{"formula": "monoclinic AlCu", "sg": "C2/m, No. 12", "case": "Co-for-Al substitution, Al site, Wyckoff position 4i, nearest neighbor Cu at 2.50 Å, β = 125°", "xc": "RPBE", "local magnetic moment of the Co defect atom along the cell's [μB]": 1.55}
{"formula": "amorphous Al2O3 with 7.2 OH/nm²", "case": "reaction O-[C3H9Si]* + Mo(NMe2)4 → O-Mo(NMe2)3* + [C3H9Si]NMe2 (Mo(NMe2)4 = tetrakis(dimethylamido)molybdenum) at a full inhibitor layer of (dimethylamino)trimethylsilane (bound by SiMe3(NMe2) + H* → SiC3H9* + C2H7N; 2.7 per nm²), less one molecule per cell,, 1.11 nm² supercell", "xc": "optB88-vdW//r²SCAN+rVV10", "remark": "not checked against measurements; an unconfirmed saddle; one patch of a glass that a learned potential made; the slab has a lower form", "transition-state energy (relative to the separated reactants) [eV]": 0.85, "activation barrier (from the adsorbed state) [eV]": 2.03}
{"formula": "wurtzite GaN", "sg": "P63mc", "case": "interstitial N, charge +1, spin 1, about Cs symmetry, nucleus: N with 4 Ga at 1.91 to 1.96 Å, 2.87 Å from the atom with the most spin, mean of 4 alike", "xc": "HSE06 hybrid DFT", "isotropic ¹⁴N hyperfine coupling a [MHz]": 3.42, "axial ¹⁴N hyperfine coupling b (A∥ = a + 2b) [MHz]": 0.89, "quadrupole coupling eQVzz/h of ¹⁴N [MHz]": 0.49, "field-gradient asymmetry η": 0.87, "net spin on the atom (in its Voronoi cell) [electrons]": 0.030, "net s spin on the atom (in its PAW sphere) [electrons]": 0.003}
{"formula": "gaseous SFCl", "case": "name: chlorofluorosulfur", "xc": "CCSD(T)//ωB97X-D3(BJ)", "adiabatic ionization energy [eV]": 9.71, "adiabatic electron affinity [eV]": 1.77}
{"formula": "reaction Mo(CH2CHCH2)Cp(CO)2* + O* → Mo(CH2CHCH2)Cp(CO)* + CO2* on Mo(110)", "xc": "harmonic transition-state theory on RPBE//rev-vdW-DF2", "log10 of the forward rate constant in s⁻¹ (200 °C, per site at unit coverages)": -6.2, "log10 of the forward rate constant in s⁻¹ (300 °C, per site at unit coverages)": -2.8, "log10 of the forward rate constant in s⁻¹ (400 °C, per site at unit coverages)": -0.4, "log10 of the backward rate constant in s⁻¹ (300 °C, per site at unit coverages)": 8.6}
{"formula": "gaseous MoF5", "case": "10 Pa in 100 Pa of N2", "xc": "unimolecular rate theory on ωB97M(2)//PBE0-D3(BJ)", "remark": "the same calculation in ωB97M-V missed its lab check on main-group rates; faster routes may be missing", "log10 of an upper bound on the total one-step unimolecular decomposition rate in s⁻¹ (100 °C)": -40.9, "log10 of an upper bound on the total one-step unimolecular decomposition rate in s⁻¹ (200 °C)": -26.7, "log10 of an upper bound on the total one-step unimolecular decomposition rate in s⁻¹ (300 °C)": -18.9, "log10 of an upper bound on the total one-step unimolecular decomposition rate in s⁻¹ (400 °C)": -13.6}
{"formula": "Pca2_1 Hf0.5Zr0.5O2:Ca with 3.12% Ca on the cation sublattice and 1.56% compensating plus 3.12% uncompensated V_O on the O sublattice", "case": "zero stress, single Zr16Hf15CaO61 SQS, single domain, axis 1 ∥ long axis, axis 3 ∥ P (fluorite reference)", "xc": "r²SCAN+rVV10", "remark": "not checked against measurements", "piezoelectric constant e33 [C/m²]": -1.22, "piezoelectric constant e31 [C/m²]": -1.12, "piezoelectric constant e32 [C/m²]": -1.37, "piezoelectric constant e15 [C/m²]": -0.06, "piezoelectric constant e24 [C/m²]": 0.70}
{"formula": "gaseous WF3Cl", "case": "name: chlorotrifluorotungsten", "xc": "binary-encounter-Bethe (BEB) theory on Hartree-Fock orbitals with an ωB97M-V threshold", "remark": "not checked against measurements; Hartree-Fock's electronic state may differ from DFT's; a ground state's spin is unsure", "total electron-impact ionization cross section at 10 eV [Å²]": 0.0519, "total electron-impact ionization cross section at 12 eV [Å²]": 0.300, "total electron-impact ionization cross section at 15 eV [Å²]": 0.765, "total electron-impact ionization cross section at 20 eV [Å²]": 2.16, "total electron-impact ionization cross section at 30 eV [Å²]": 5.12, "total electron-impact ionization cross section at 50 eV [Å²]": 8.02}
{"formula": "aqueous SiF3-OSi(OH)3 + H3PO4 + H3O⁺ reaction (Si–O cleavage, SiO2 cluster model)", "case": "3 further explicit waters, etchant at 1 mol/L, its parts already together, a second alternative to the lowest path found, associative path", "xc": "r²SCAN-D4/SMD//B3LYP-D4", "remark": "this method missed its lab check", "Gibbs energy barrier at 25 °C (largest rise from the reactants or any minimum reached first) [kJ/mol]": 54.3}
{"formula": "alpha-quartz SiO2", "sg": "P3221", "case": "vacancy of O next to a vacancy of O, charge +2", "xc": "r2SCAN meta-GGA", "remark": "the vacancy's electrons may be shared out unevenly", "Bader charge of Si (one atom 5.3 Å from the defect's centre) [e]": 3.21, "Bader charge of O (one atom 5.3 Å from the defect's centre) [e]": -1.61, "Bader charge of Si (one atom 5.4 Å from the defect's centre) [e]": 3.22, "Bader charge of O (one atom 5.8 Å from the defect's centre) [e]": -1.60}
{"formula": "2H-MoSe2", "case": "N-for-Se substitution", "xc": "HSE06 hybrid DFT", "remark": "may be too deep; not checked against measurements", "transition level above valence band (0/-1) [eV]": 0.47, "transition level below conduction band (0/-1) [eV]": 0.94}
{"formula": "Hf(NMe2)4 adsorbed on amorphous Si3N4 with 4.3 NH2 and 4.3 NH per nm²", "case": "non-dissociative adsorption, θ = 0.86 nm⁻²", "xc": "r²SCAN+rVV10", "remark": "one small patch, and a learned potential made the glass; the surface is metastable, as it has a lower form; a bond of the surface opens", "net Bader charge on the adsorbate [e]": -0.05, "vacuum level shift on adsorption [eV]": -0.18}
{"formula": "gas-phase dissociative ionization e⁻ + NiCpH → NiH + Cp⁺ + 2 e⁻", "xc": "ωB97M-V//ωB97X-D3(BJ)", "remark": "not checked against measurements; unsure, as CCSD(T) disagrees", "thermochemical threshold energy at 0 K [eV]": 11.03}
{"formula": "monoclinic Al7ScN8", "sg": "Cm, No. 8", "case": "P-for-Al substitution, chemically ordered alloy, 2a site, 4 N neighbors, mean bond length 1.91 Å, elemental reservoirs", "xc": "HSE06 hybrid DFT", "remark": "not checked against measurements", "formation energy with Fermi level at valence band top (charge -4) [eV]": 24.14}
{"formula": "hydroxylated monoclinic ZrO2(-111) facet bearing 4.5 bridging OH groups per square nanometer", "case": "MoCl5 adsorbed on a full inhibitor layer of acetic acid (bound by AcOH + OH* → C2H3O2* + H2O; 4.5 per nm²), less one molecule per cell,, 1.33 nm² supercell", "xc": "transition-state theory on r²SCAN+rVV10", "remark": "not checked against measurements; with estimated vibrations", "Arrhenius activation energy of molecular desorption (400 °C) [eV]": 0.86, "log10 of the prefactor of molecular desorption in s⁻¹ (400 °C)": 17.8, "log10 of the rate constant of molecular desorption in s⁻¹ (250 °C)": 9.4, "log10 of the rate constant of molecular desorption in s⁻¹ (400 °C)": 11.3, "log10 of the rate constant of molecular desorption in s⁻¹ (550 °C)": 12.5}
{"formula": "the gas-phase reaction ZnH(OH) → Zn + H2O", "xc": "ωB97M-V//PBE0-D3(BJ)", "remark": "not checked against measurements", "reaction enthalpy at 298 K [kJ/mol]": 27.9, "Gibbs energy of reaction at 298 K and 1 bar [kJ/mol]": -2, "Gibbs energy of reaction at 500 K and 1 bar [kJ/mol]": -21, "Gibbs energy of reaction at 700 K and 1 bar [kJ/mol]": -41}
{"formula": "Ru(0001), with a full layer of H in fcc hollows", "case": "recoil ejection of H from the surface, single trajectory, topmost H bonded to 3 Ru atoms of the slab and given 2.982 eV of kinetic energy along the outward normal, 1.01 nm² supercell, T = 0 K", "xc": "r²SCAN molecular dynamics", "magnetic moment within the H's atomic spheres (at 2.33 fs) [μB]": 0.00, "magnetic moment within the H's atomic spheres (at 5.17 fs) [μB]": 0.00, "magnetic moment within the H's atomic spheres (at 9.47 fs) [μB]": 0.29, "magnetic moment within the H's atomic spheres (at 14.95 fs) [μB]": 0.35}
{"formula": "gas-phase dissociative ionization e⁻ + Al(vinyl)3 → Al(vinyl)2 + C2H3⁺ + 2 e⁻", "xc": "r²SCAN-D4//ωB97X-D3(BJ)", "remark": "not checked against measurements", "thermochemical threshold energy at 0 K [eV]": 12.40}
{"formula": "(0001) face of bare cobalt", "case": "ordered monolayer of the phosphonic acid C2H7O3P (R-PO(OH)2 → RPO3H* + ½ H2, R = ethyl), packing density 3.17 molecules/nm², 1 per supercell", "xc": "r²SCAN+rVV10 on rev-vdW-DF2 geometries", "remark": "this kind of calculation missed its lab check; such changes were mostly too negative", "change in work function on coating [eV]": -1.59}
{"formula": "gas-phase dissociative electron attachment e⁻ + Ir(Me-amd)(CO)2 → Ir(CO)2 + Me-amd⁻", "case": "Me-amd: N,N'-dimethylacetamidinato", "xc": "B2GP-PLYP-D3(BJ)//ωB97X-D3(BJ)", "remark": "not checked against measurements", "thermochemical threshold energy at 0 K [eV]": 2.90}
{"formula": "gas-phase protolysis Co(tmeda)Cl2 + N2H4 → Co(NH2NH)(tmeda)Cl + HCl", "case": "tmeda: tetramethylethylenediamine", "xc": "r²SCAN-D4//ωB97X-D3(BJ)", "remark": "the same calculation in ωB97M-V missed its lab check on transition metals' reaction enthalpies", "reaction enthalpy at 298 K [kJ/mol]": 112.0}
{"formula": "silicon–gallium neutral-atom pair in isolation", "case": "lowest-energy electronic solution found", "xc": "scalar-relativistic r²SCAN", "energy of the next electron configuration found above the lowest (0.3 Å apart) [eV]": 0.28, "energy of the next electron configuration found above the lowest (0.35 Å apart) [eV]": 0.36, "energy of the next electron configuration found above the lowest (0.4 Å apart) [eV]": 0.12, "energy of the next electron configuration found above the lowest (0.8 Å apart) [eV]": 0.91, "energy of the next electron configuration found above the lowest (0.9 Å apart) [eV]": 0.39, "energy of the next electron configuration found above the lowest (1 Å apart) [eV]": 0.01}
{"formula": "dissociative attachment process e + InF3 → F + InF2⁻ in the gas phase", "xc": "PBE0-D3(BJ)//ωB97X-D3(BJ)", "remark": "not checked against measurements", "thermochemical threshold energy at 0 K [eV]": 1.11}
{"formula": "neon–manganese neutral-atom pair in isolation", "case": "lowest electronic state found, relative to the separated-atom limit", "xc": "scalar-relativistic r²SCAN", "remark": "not checked against measurements", "interaction energy (0.4 Å apart) [eV]": 1022.1, "interaction energy (0.45 Å apart) [eV]": 715.8, "interaction energy (0.5 Å apart) [eV]": 511.3, "interaction energy (0.6 Å apart) [eV]": 279.3, "interaction energy (0.7 Å apart) [eV]": 167.3, "interaction energy (0.8 Å apart) [eV]": 107.8}